crystal; symmetry; method; remark; electron effective mass [electron masses]
Al2AsSb; P3m1; PBE; doubtful: the gap is so narrow that the bands may be inverted; 0.09